{"compound": "UCuAs₂ (uranium copper arsenide)", "space_group": "P4/nmm, #129", "system": "biaxial ε∥ = +1.5%, (001) plane", "method": "MACE-MPA-0 (machine-learned potential)", "volume [Å³ per atom]": 19.0}